First-principles data

Ir₇Pt in Fm3̄m, cubic, neutral point defect V_Ir (next to 10 Ir and 2 Pt), 32-atom cell, Ir-rich by r²SCAN -> formation energy E_f 1.23 eV
Zr₈Ge₂C₃N₃ in P3̄m1, trigonal, neutral point defect C_N (site 2 of 2), 48-atom cell, from the pure elements by HSE06 (remark: doubtful: it includes the strain energy of another functional's geometry) -> formation energy E_f 1.03 eV